Computed values

Formula; System; Functional; Remark; Result
amorphous indium gallium zinc oxide with an atomic ratio of In:Ga:Zn = 2:1:3; "Zn atom (neighbours O at 1.98, 2.16, 2.17, 2.25 and 2.37 Å; H at 1.74 Å; nearest metal Zn at 2.48 Å; 1.74 Å from the defect) at an O vacancy holding one H (charge +1; as H on metal; the missing O was bonded to 1 In, 1 Ga and 2 Zn; nearest metals Zn at 1.8 Å, Zn at 1.9 Å, In at 2.2 Å, Ga at 2.3 Å and Zn at 3.4 Å)"; r²SCAN; "such values missed their lab check; a learned potential made the glass; the sign means little, as η is near 1"; "electric quadrupole interaction constant C_Q(⁶⁷Zn) -9.1 MHz; EFG asymmetry parameter η 0.98"
amorphous indium gallium zinc oxide with an atomic ratio of In:Ga:Zn = 1:3:6; "Zn atom (bonded to 3 O and 1 H; to 4 O without the defect; 1.97 Å from the defect) at an O vacancy holding one H (charge -1; as H on metal; the missing O was bonded to 1 Ga and 3 Zn; nearest metals Ga at 1.8 Å, Zn at 2.0 Å, Zn at 2.0 Å, Zn at 2.6 Å and In at 3.3 Å)"; LAK on r2SCAN geometries; "such values missed their lab check; a learned potential made the glass; it may ionize in a larger cell; metals trap two of the electrons, and in HSE06 such forms are almost never as stable as charge +1"; electric quadrupole interaction constant C_Q(⁶⁷Zn) 47.8 MHz
amorphous In-Zn oxide (In:Zn = 1:2); "Zn atom (neighbours O at 1.84, 1.92 and 1.93 Å; nearest metal Zn at 2.79 Å; 2.15 Å from the defect) at an O vacancy (charge +2; the missing O was bonded to 2 In and 2 Zn; nearest metals Zn at 2.2 Å, In at 2.5 Å, Zn at 2.6 Å, In at 2.6 Å and Zn at 3.3 Å)"; r²SCAN; "such values missed their lab check; a learned potential made the glass"; "electric quadrupole interaction constant C_Q(⁶⁷Zn) 50.1 MHz; EFG asymmetry parameter η 0.48"
amorphous InZnO_x (In/Zn = 1/5); "Zn atom (bonded to 4 O; 2.02 Å from the defect) at an O vacancy (charge +2; the missing O was bonded to 1 In and 3 Zn; nearest metals Zn at 2.0 Å, Zn at 2.2 Å, Zn at 2.5 Å, In at 2.6 Å and In at 3.3 Å)"; HSE06 on r2SCAN geometries; "such values missed their lab check; a learned potential made the glass"; electric quadrupole interaction constant C_Q(⁶⁷Zn) 26.8 MHz
amorphous GaZnO_x (Ga/Zn = 1/2); Zn atom (bonded to 4 O at 1.93 to 1.99 Å) (the lower in coupling of 2 such), defect-free, quenched sample 6; HSE06 on r2SCAN geometries; "such values missed their lab check; a learned potential made the glass; the sign means little, as η is near 1"; electric quadrupole interaction constant C_Q(⁶⁷Zn) -13.5 MHz
amorphous GaZnO_x (Ga/Zn = 1/5); "Zn atom (bonded to 4 O; 3.14 Å from the defect) at interstitial H (charge -1; as a hydroxyl; nearest metals Zn at 2.4 Å, Zn at 2.5 Å, Zn at 2.6 Å, Zn at 2.6 Å and Zn at 2.8 Å)"; r²SCAN; "such values missed their lab check; a learned potential made the glass; it may ionize in a larger cell; metals trap two of the electrons, and in HSE06 such forms are almost never as stable as charge +1; includes a lasting rearrangement of the glass; the sign means little, as η is near 1"; "electric quadrupole interaction constant C_Q(⁶⁷Zn) -15.3 MHz; EFG asymmetry parameter η 0.99"
amorphous indium gallium zinc oxide with an atomic ratio of In:Ga:Zn = 2:3:1; "Zn atom (bonded to 5 O; 3.78 Å from the defect) at an O vacancy (charge 0; the missing O was bonded to 1 In and 2 Ga; nearest metals Ga at 1.6 Å, In at 1.7 Å, Ga at 2.2 Å, Zn at 2.9 Å and In at 3.1 Å)"; LAK on r2SCAN geometries; "such values missed their lab check; a learned potential made the glass"; electric quadrupole interaction constant C_Q(⁶⁷Zn) 32.8 MHz
amorphous In-Ga-Zn oxide (In:Ga:Zn = 1:1:2); "Zn atom (bonded to 4 O; 2.42 Å from the defect) at interstitial H (charge -1; as a hydroxyl; nearest metals Zn at 2.4 Å, In at 2.6 Å, In at 2.7 Å, Ga at 2.9 Å and Zn at 2.9 Å)"; HSE06 on r2SCAN geometries; "such values missed their lab check; a learned potential made the glass; it may ionize in a larger cell; metals trap two of the electrons, and in HSE06 such forms are almost never as stable as charge +1; includes a lasting rearrangement of the glass"; electric quadrupole interaction constant C_Q(⁶⁷Zn) -17.0 MHz
amorphous GaZnO_x (Ga/Zn = 2/1); Zn atom (bonded to 4 O at 1.91 to 2.01 Å), defect-free, quenched sample 6; HSE06 on r2SCAN geometries; "such values missed their lab check; a learned potential made the glass"; electric quadrupole interaction constant C_Q(⁶⁷Zn) -13.4 MHz
amorphous InZnO_x (In/Zn = 1/3); "Zn atom (bonded to 4 O; 3.70 Å from the defect) at an O vacancy holding one H (charge +1; as H on metal; the missing O was bonded to 1 In and 3 Zn; nearest metals Zn at 1.8 Å, In at 2.1 Å, Zn at 2.5 Å, Zn at 2.6 Å and Zn at 2.9 Å)"; r²SCAN; "such values missed their lab check; a learned potential made the glass"; "electric quadrupole interaction constant C_Q(⁶⁷Zn) -22.9 MHz; EFG asymmetry parameter η 0.88"
amorphous indium gallium zinc oxide with an atomic ratio of In:Ga:Zn = 1:4:1; "Zn atom (with a share of the trapped electrons; neighbours O at 1.96 and 2.06 Å; H at 2.23 Å; nearest metal Ga at 2.41 Å; 1.56 Å from the defect) at an O vacancy holding one H (charge -1; as H on metal; the missing O was bonded to 2 Ga and 1 Zn; nearest metals Zn at 1.6 Å, Ga at 1.7 Å, Ga at 1.9 Å, Ga at 3.2 Å and Ga at 3.2 Å)"; HSE06 on r2SCAN geometries; "such values missed their lab check; a learned potential made the glass; metals trap two of the electrons, and in HSE06 such forms are almost never as stable as charge +1"; "electric quadrupole interaction constant C_Q(⁶⁷Zn) 37.0 MHz; EFG asymmetry parameter η 0.62"